DFT results

GGA-PBEsol predicts that CoFePt(11-20) (space group P3m1) (t_film = 6.6 Å) has a work function of 4.73 eV.